ZrPd₃ on diamond(100) by DFT-r2SCAN => interface energy 4.56 J/m²
Cu2As on Si(111) by DFT-r2SCAN => interface energy 0.27 J/m²
Pd₂Si on Ga₂AsP(110) by DFT-r2SCAN => interface energy 1.07 J/m²
Pt3Sn on 4H-SiC(0001) by DFT-r2SCAN => interface energy 0.07 J/m²
CuZn on AlGaN2(0001) by DFT-r2SCAN => interface energy 1.60 J/m²
AuSn on InP(110) by DFT-r2SCAN => interface energy 0.44 J/m²
VN on c-BN(110) by DFT-r2SCAN => interface energy 3.03 J/m²
TiAl₂ on AlGaN₂(0001) by DFT-r2SCAN => interface energy 0.46 J/m²
Ta₂Ni on 6H-SiC(000-1) by DFT-r2SCAN => interface energy 1.77 J/m²
Au₃In on InGaP₂(001) by DFT-r2SCAN => interface energy 0.28 J/m²
Pd on diamond(100) by DFT-r2SCAN => interface energy 3.72 J/m²
RhAs on 6H-SiC(0001) by DFT-r2SCAN => interface energy 1.06 J/m²
Ca₂In on Si(100) by DFT-r2SCAN => interface energy 0.06 J/m²
PtGe on BAs(001) by DFT-r2SCAN => interface energy 0.49 J/m²
MoSi₂ on 4H-SiC(000-1) by DFT-r2SCAN => interface energy 2.49 J/m²
ZrGe₂ on InP(100) by DFT-r2SCAN => interface energy -0.20 J/m²
MoSi₂ on AlAs(110) by DFT-r2SCAN => interface energy 1.93 J/m²
TaGe2 on GaP(110) by DFT-r2SCAN => interface energy 1.22 J/m²
CrB₂ on 4H-SiC(000-1) by DFT-r2SCAN => interface energy 1.74 J/m²
Sc₅Si₃ on InAlAs₂(001) by DFT-r2SCAN => interface energy -0.37 J/m²
PdSn on SiGe(100) by DFT-r2SCAN => interface energy 0.73 J/m²
Mo₃Si on Si(111), with segregated Ga by DFT-r2SCAN => interface energy 1.22 J/m²
Pb on diamond(111) by DFT-r2SCAN => interface energy 3.73 J/m²
HfZn₂ on Ge(111) by DFT-r2SCAN => interface energy 0.43 J/m²